Task: estimate the optPBE-vdW result for the Ta₃Nb₂W₅(110) surface (space group P2/m, monoclinic) (slab thickness = 9.5 Å) (remark: doubtful).
Answer: D(E) averaged from about 0.2 eV below to about 0.2 eV above E_F 0.856 states/eV per atom

Task: estimate the BEEF-vdW result for a neutral H interstitial in Ga4BAs3Sb2 (space group R3m) (40-atom cell, from the pure elements) (remark: doubtful: it includes the strain energy of another functional's geometry).
Answer: formation energy 0.85 eV

Q: What does DFT-LDA give for AgAu₃In₈ (space group P422, tetragonal)?
A: The mixing energy relative to AgIn₂ and AuIn₂ in the I4/mcm structure is -4.156 meV atom⁻¹.

Q: What does GGA-PBEsol give for the V₂TiMoO₈(100) surface (space group Cmm2, orthorhombic) (slab thickness = 9.7 Å)?
A: The D(E) averaged from about 0.2 eV below to about 0.2 eV above E_F is 0.400 states/eV per atom, the degree of spin polarisation around E_F is -9.06 % and the maximum local spin moment is 1.179 μB.

Task: estimate the HSE result for the (10-10) surface of Ti2Cu3Al (space group P63/mmc) (4.3 Å film) (remark: doubtful: it includes the strain energy of another functional's geometry).
Answer: surface formation energy 1.78 J/m2

Q: What does PET-MAD-S 1.6 (machine-learned potential) give for Ba₄Au₃ (space group P1̄, triclinic) (remark: without LO-TO splitting)?
A: The top zone-centre optical mode is 100 cm^-1.

Q: What does GGA-PBEsol give for Zr2Ag3 (space group P4/nmm)?
A: The volume per atom is 18.7 Å³/atom.

Task: estimate the SevenNet-0 (machine-learned potential) result for LaSbP₂ (space group Cm, monoclinic).
Answer: lowest zone-centre optic mode frequency (negative when imaginary) 50.77 cm^-1

Q: What does optB88-vdW give for the Y₃MnAl₃Ge₂(101̄0) surface (space group P6̄2m, hexagonal) (slab thickness = 11.9 Å) (remark: not the ground state; doubtful: it includes the strain energy of another functional's geometry)?
A: The surface formation energy is 1.43 J/m2.

Q: What does HSE12s give for the TiTa₂NbC₄(100) surface (space group I4̄m2, tetragonal) (slab thickness = 4.4 Å) (remark: doubtful: it includes the strain energy of another functional's geometry)?
A: The surface formation energy is 1.98 J/m2.

Task: estimate the HSE result for Ba₂ZnBiSb (space group Cmc2₁, orthorhombic).
Answer: ρ 5.926 g/cm³, average nearest-neighbour interatomic distance 3.093 Å, lattice parameter a 4.830 Å, unit cell dimension b 18.08 Å, cell parameter along the c axis 8.611 Å and average bond length from Bi to its 2 closest atoms 3.060 Å

Q: What does r²SCAN give for Fe substituting for Co in Sc3CoPd2 (space group P4/mmm) (1 in 4) (remark: doubtful)?
A: The substitution energy E_sub is 0.75 eV.

Task: estimate the r²SCAN result for LaZrGe (space group I4/mmm).
Answer: lattice parameter a 4.288 Å and cell parameter along the c axis 16.64 Å

Q: What does HSE give for a neutral hafnium monovacancy (VHf) in Hf₃Zr₃NiBi₂ (space group P31m, trigonal) (27-atom cell, chemical potentials of the pure elements) (remark: doubtful: it includes the strain energy of another functional's geometry)?
A: The formation energy is 2.97 eV.

Task: estimate the vdW-DF2 result for a neutral selenium monovacancy (VSe) in a sheet of Hf₂TaSe₆ (36-atom cell, chemical potentials of the pure elements) (remark: doubtful: it includes the strain energy of another functional's geometry).
Answer: formation energy 2.45 eV

Task: estimate the GGA-PBEsol result for a neutral iron-on-palladium antisite defect (FePd) in PdFeCl₄ (space group I4̄, tetragonal) (24-site supercell).
Answer: net spin magnetic moment per cell 20 μB and maximum local spin moment 3.401 μB